First-principles data

crystal, space group, system, measured, method, remark, result
SrCaBi6, P4/mmm, -, -, DFT-PBEsol, -, N(E) within ~0.4 eV of EF 0.516 states/eV per atom
BaPt2In, P63/mmc, -, -, r2SCAN+SOC, doubtful, N(E) within ~0.2 eV of EF 0.405 states/eV per atom
TaGa2Al, -, "(100) film, about 11 Å thick ({110} on the underlying tetragonal axes)", -, N12, -, electron work function 4.01 eV
Pd2ZnIn, Fm-3m, "neutral Zn vacancy, 32-atom host supercell", -, DFT-r2SCAN, -, average nearest-neighbor outward relaxation at the defect site 0.057 Å; maximum host-atom displacement Δr_max 0.069 Å
La5Cu4P4O4Cl2, I4/mmm, -, -, r2SCAN+SOC, -, N(E) within ~0.4 eV of EF 0.169 states/eV per atom
Zr4NiC3, P63/mmc, "Cl substituting for C (site 1 of 2), 1 in 18", -, TM, -, N(E) within ~0.4 eV of EF 0.367 states/eV per atom
CaH2PbO2Br2, Cm, "(010) surface, 7.8 Å film", -, DFT (LDA), -, CBM depth below vacuum 2.92 eV
NH4At (1 1 0), P-43m, 6.2 Å slab, -, DFT-r2SCAN, -, ionization energy 5.23 eV
ZrSn2TeSSe4, Cm, -, -, r2SCAN+D3(BJ), -, mean separation ⟨d⟩ between sulfur and its 3 closest neighbors 2.594 Å; mean separation ⟨d⟩ between tellurium and its 3 closest neighbors 2.951 Å
MoVSn2S8, P3m1, -, -, HSE06+D3(BJ), -, N(E) within ~0.4 eV of EF 0.082 states/eV per atom; maximum local spin moment 1.223 Bohr magnetons
ordered Ga0.25Al0.75P, Pmm2, -0.75% biaxial strain in the (100) plane ({110} of the parent cubic lattice), -, DFT-PBEsol, -, lattice parameter along the a axis 3.885 Å; unit cell dimension b 7.673 Å; length of lattice vector c 5.415 Å
akimotoite (MgSiO3), R-3, "Ti dopant on a Si site, 1 of 14 replaced", "undoped MgSiO3 (enstatite, Pbca): band gap 8.8 eV (300 K, normal-incidence specular reflectance)", DD-r2SCANH, -, calculated widest band gap in the vicinity of the Fermi level 7.634 eV; calculated HOMO-LUMO energy gap ΔEHL 7.634 eV